When the (Mg_Hf + V_O) complex in polar orthorhombic hafnium oxide (Pca21) (in its lowest form at each charge) is calculated with r²SCAN (remark: the supercell may bias an open shell's anisotropy; not checked against measurements), the dΔE_f/dε for (001) in-plane biaxial strain (positive in tension), q = -1, εF = 0 at the VBM is 36 meV/% and the slope of defect formation energy vs. tensile strain, uniaxial stress along [100], charge -1, Fermi level at the valence band edge is 41 meV/%.